Crystal  Symmetry  Case  Method  Remark  Result
CH$_3$NC(CH$_3$)(O)O(ads) → CH$_3$NC(CH$_3$)O(ads) + O(ads) on the Cu(111) surface  -  -  harmonic transition-state theory on r2SCAN+rVV10//rev-vdW-DF2  the same calculation in rev-vdW-DF2 missed its lab check on barriers  log₁₀ of the forward rate constant k$_f$ (s⁻¹) at 200 °C 10.9; log₁₀ of the forward rate constant k$_f$ (s⁻¹) at 300 °C 11.2; log₁₀ of the forward rate constant k$_f$ (s⁻¹) at 400 °C 11.5; log10 of the reverse rate constant in s⁻¹ at 300 °C, per site at unit coverages 0.1
bare bixbyite In2O3(111)  -  surface In atom (bonded to 5 O, and to N of the adsorbate; 0.9 Å below the adsorbate-free surface's top heavy atom) beside intact adsorbed aniline, coverage 0.56 per nm²  r2SCAN+rVV10  -  min. In-O bond distance 2.15 Å; longest In–O bond 2.18 Å; distance from surface In to the bonded N atom of the adsorbate 2.43 Å
sapphire (Al$_2$O$_3$)  -  C$_{\mathrm{O}}$-Ga$_{\mathrm{Al}}$ associate, charge -1, spin 1/2, about C1 symmetry, nucleus: Ga with 1 C at 1.86 Å and 5 O at 1.92 to 2.20 Å, part of the defect, 1.86 Å from the atom with the most spin  DD-PBE0 on HSE06 geometries  -  nuclear quadrupole coupling constant (NQCC) of gallium-69 -59.9 MHz; net spin within the atom's Voronoi cell 0.016 electrons
hydroxylated anatase TiO$_2$(001) surface (4.7 terminal OH/nm²)  -  surface Ti atom (bonded to 5 O, and to Cl of the adsorbate; 1.6 Å below the adsorbate-free surface's top heavy atom; one of 2 alike) beside intact adsorbed Si(nPr)Cl3, adsorbed at an areal density of 0.78/nm²  HSE06 ΔSCF on r2SCAN+rVV10 geometries  its lab check passed, but had no case like this; the real surface's full reconstruction is left out; less sure for a transition metal in a compound  Ti 2p3/2 binding energy shift relative to the substrate peak -0.11 eV
SiMe3(NMe2) adsorbed on bare β-Si3N4(10-10)  -  molecular adsorption, coverage 0.76 nm⁻²  r2SCAN+rVV10  a bond of the surface opens  E$_{def}$(surface) 0.68 eV; adsorbate deformation energy 0.50 eV; interaction energy between the distorted adsorbate and distorted surface -4.25 eV; dispersion component of the adsorption energy from the nonlocal correlation functional -0.53 eV
amorphous InGaZnO$_4$ surface at a coverage of 6.9 OH per nm²  -  C atom (in C6H18N3Ta; bonded to 3 H and N; one of 6 alike) of the adsorbed product of the step O-H* + O-Ta(NMe2)4* → (O)2Ta(NMe2)3* + HNMe2 (earlier: Ta(NMe2)5 binds at O-H and loses NMe2 as HNMe2), adsorbed at an areal density of 0.86/nm²  r2SCAN on r2SCAN+rVV10 geometries  one small patch, and a learned potential made the glass; the surface is metastable, as it has a lower form; the product may have lower forms  net Bader charge of the carbon atom in the ground state 0.32 e; q$_{Bader}$(C) with the core hole (hole charge included) -0.75 e; core-hole-induced increase in the adsorbate's Bader electron count (overestimates CT) 0.17; CLS_max − CLS_min for C 1s over like atoms (initial state) 0.42 eV
the reaction NbH3Cp2(g) + 2 SiH3N(CH3)2(g) → NbSi2(s) + 2 CpH(g) + 2 CH3NCH2(g) + 9/2 H2(g)  -  -  RPBE//rev-vdW-DF2  this method missed its lab check, putting depositions too far uphill  electronic reaction energy ΔE$_r$ 1.56 eV; ΔG at 200 °C with each gas at 1 bar -2.26 eV; ΔG at 300 °C with each gas at 1 bar -2.97 eV; ΔG at 400 °C with each gas at 1 bar -3.68 eV
interstitial O near the interface of HfSiO4 on Si(001)  -  7.1 Å into the amorphous HfSiO4 from interface 2, the lower (001) face of Si against HfSiO4, bonded to 1 Hf + 1 O at charge 0, bonded to 1 Hf + 1 Si at charge -2  HISS  one site in one model; shallow levels aren't counted  stable charge q for E$_V$ ≤ E$_F$ ≤ E$_C$ of Si -2 e
hydrogen-passivated Si$_{0.5}$Ge$_{0.5}$(100)-2×1 surface with a single H bonded to every dimer atom  -  etch step (*Ge)2(*SiH)Ge• + XeF2(g) → (*Ge)2(*SiH)GeF + XeF(g) (the dangling bond taking F from XeF2), in-plane cell area of 1.22 nm²  RPBE//r2SCAN+rVV10  not checked against measurements; one random arrangement of the alloy; other bonds change too  energy of the adsorbed products relative to the separated reactants -4.51 eV
silanol-terminated SiO$_2$ (α-cristobalite, (101) face) with 4.9 single ≡Si–OH sites per nm²  -  Si atom (in a molecule with no bond to the surface; bonded to N and 3 C) of intact adsorbed SiMe3(NH2), adsorbed at an areal density of 0.61/nm²  r2SCAN ΔSCF on r2SCAN+rVV10 geometries  not checked against measurements  core-level Si 2p3/2 binding-energy shift (relative to Si bonded to N and 3 C in gaseous SiMe3(NH2)) 0.10 eV; initial-state part of the Si 2p3/2 shift (relative to Si bonded to N and 3 C in gaseous SiMe3(NH2)) 0.74 eV; final-state (screening) part of the Si 2p3/2 shift (relative to Si bonded to N and 3 C in gaseous SiMe3(NH2)) -0.64 eV
interstitial O near SiO$_2$ on the (0001) and (000-1) faces of 4H-SiC  -  3.9 Å into the amorphous SiO2 from interface 2, the C face, (000-1), of 4H-SiC against SiO2, bonded to 2 Si at charge 0, bonded to 2 Si at charge -2, Fermi level at the VBM of 4H-SiC, against O2 molecules  HSE06  one site in one model; its rebonding leaves an atom further out short of a bond; the defect moves or rebonds away from this site; not checked against measurements  ΔE$_f$, charge state 0 1.83 eV; ΔE$_f$, charge state -1 2.11 eV
CoSi$_2$  Fm$\bar{3}$m  cleavage along a (111) plane doped with Pd at Co sites, fluorite prototype, 2.05 Pd/nm² or 1 per 4 primitive cells in the plane, uncharged cell, cleavage between planes with d = 1.53 Å, Si outermost on both fracture surfaces  r2SCAN  not checked against measurements  change in rigid work of separation per Pd atom relative to the pure crystal -0.63 eV; peak tensile stress in unrelaxed cleavage 28.8 GPa; relative change in maximum cleavage stress compared with the pristine crystal -6.2 %